Simulation summary

Q: What does DFT (r2SCAN) give for Hf2 O16 Ta2 Zn1 Zr3 (P1) (temperature: 300)?
A: The κ_L,c(300 K) from DFT (r2SCAN) + phonon BTE is 4.19 W m-1 K-1.

Task: estimate the DFT (r2SCAN) result for tin monotelluride (Pnma).
Answer: theoretical density 6.07 g/cm³, E_compound − E_competing phases 10 meV atom⁻¹ and cohesive energy E_c 3.02 eV/atom
In experiments on SnTe (Fm-3m), the cohesive energy is 568 kJ/mol (heats of formation). In experiments on SnTe (cubic, Fm-3m), the density is 6.45 g/cm³.

Q: What does r²SCAN+rVV10 give for Ba9 Cd4 Sb8 Te1 (Pmc21)?
A: The elastic shear modulus is 20 GPa and the Young's modulus (Y) is 50 GPa.

Task: estimate the DFT (r2SCAN) result for ScSnS3 (P3112).
Answer: elastic shear modulus 28 GPa and Young's modulus (Y) 68 GPa

Task: estimate the r²SCAN+rVV10 result for Ga1 Se3 (P-1) (temperature: 300).
Answer: κ_L,c(300 K) from DFT (r2SCAN) + phonon BTE 0.45 W m-1 K-1

Q: What does DFT (r2SCAN) give for the (10-11) face of Ni3 O8 Pd1 (R-3m) (ISPIN = 1) (remark: may be polar)?
A: The surface energy σ is 1.94 J m-2.

Task: estimate the hybrid DFT (HSE06) result for As1 B1 Ga2 S2 (P3m1).
Answer: calculated band gap 2.10 eV

Q: What does Boltzmann equation in PET-MAD, on a structure that the potential relaxed and DFT didn't give for Mg1 N2 Zr1 (P-6m2) (temperature: 300)?
A: The coherence (tunnelling) conductivity normalised to total κ_L at room temperature (BTE, MLIP force constants) is 0.35 %, the relative contribution of four-phonon processes to the scattering of heat-carrying modes at room temperature, from the Boltzmann transport equation with a machine-learned potential is 5.7 %, the Λ at κ_cum/κ_L = 0.5 (MLP-based phonon BTE, 300 K) is 178.8 nm, the BTE-calculated a-axis lattice thermal conductivity κ_L at room temperature using a machine learning potential (MLP) is 34.00 W m-1 K-1, the lattice thermal conductivity along the b axis at room temperature from the Boltzmann transport equation with a machine-learning potential is 34.00 W m-1 K-1 and the c-axis lattice thermal conductivity at room temperature from the Boltzmann transport equation with a machine-learned potential is 62.14 W m-1 K-1.

Q: What does DFT (r2SCAN) give for the (10-11) face of N1 O1 V3 (R-3)?
A: The surface energy σ is 1.82 J m-2.

Task: estimate the HSE06, on the structure from r²SCAN+rVV10, of the electrons alone, at long wavelengths result for I3 Ru1 Tl1 (Pnma).
Answer: optical birefringence from the HSE06 hybrid functional 0.229 and refractive index from the HSE06 hybrid functional 2.660

Task: estimate the r²SCAN+rVV10, for the best-conducting or the mean polarisation result for Ba3 Bi7 K4 O21 (R-3m).
Answer: lowest plasmon energy ħω_p (highest-conductivity or averaged polarization) 1.62 eV

Task: estimate the DFT (r2SCAN) result for N3 Sr1 Zr2 (P-3m1).
Answer: magnetic moment 0.00 Bohr magnetons per atom

Q: What does hybrid DFT (HSE06) give for Mg2 O4 Ru1 (Fd-3m)?
A: The calculated band gap is 2.03 eV.

Q: What does HSE06 with spin-orbit coupling where it matters, at 300 K give for Al1 Mn1 Si1 (P4/nmm)?
A: The electron density-of-states effective mass (HSE06) is 5.61 m0.

Task: estimate the TASK result for Al3 La1 O8 Sn2 (Pn-3m).
Answer: calculated difference between the minimum direct gap and the fundamental gap with the TASK functional 0.23 eV

Q: What does DFT (r2SCAN) give for Ac1 H1 O1 (F-43m)?
A: The elastic shear modulus is 50 GPa and the Young's modulus (Y) is 127 GPa.

Task: estimate the r²SCAN's bands fitted to HSE06's (with spin-orbit coupling) result for Cd2 Ge1 Te4 (I-4) (temperature: 600, bands: hse06, carriers: electrons, doping: 19).
Answer: E_CBM − E_VBM of the bands used (HSE06+SOC) 1.02 eV

Task: estimate the r²SCAN+rVV10 result for the (01-11) face of Al2 As1 Ge1 K1 (P-3m1).
Answer: surface energy σ 0.61 J m-2

Q: What does hybrid DFT (HSE06) give for o-phosphorus(V) oxide?
A: The formation enthalpy is -2.04 eV/atom.
As measured, P2O5 (Fdd2) has a formation enthalpy of -3096 kJ/mol for P4O10 (orthorhombic, 298 K).

Q: What does hybrid DFT (HSE06) give for Cs6MgTl6Ge6 (R-3)?
A: The calculated smallest direct gap is 1.22 eV and the calculated E_g^SOC is 1.19 eV.

Task: estimate the phonons at Γ and the response to a field (r²SCAN+U) result for Ni2 O7 Tl2 (C2).
Answer: AMSET input static dielectric constant ε_0 15.9 and effective POP energy 22 meV

Task: estimate the r²SCAN+U result for WMo(BO3)2 (R-3) (temperature: 300) (remark: without scattering by spins).
Answer: maximum directional κ_L at room temperature from the r2SCAN+U phonon Boltzmann transport equation 31.90 W m-1 K-1, orientation-averaged κ_ph at room temperature with all elements monoisotopic (Boltzmann transport, r2SCAN with a Hubbard U correction) 30.85 W m-1 K-1, κ_L along a at room temperature (BTE, r2SCAN+U) 31.90 W m-1 K-1, b-axis lattice thermal conductivity κ_l at room temperature from Boltzmann transport theory at the r²SCAN+U level 31.90 W m-1 K-1 and κ_ph ∥ c (300 K, BTE, r2SCAN with Hubbard U) 25.37 W m-1 K-1

Q: What does hybrid DFT (HSE06) give for Bi1 Li1 Te2 (Fd-3m)?
A: The calculated smallest direct gap is 2.03 eV.

Task: estimate the DFT (r2SCAN) result for the (110) face of Ag1 Al1 Mg1 (Cmcm).
Answer: WF 4.02 eV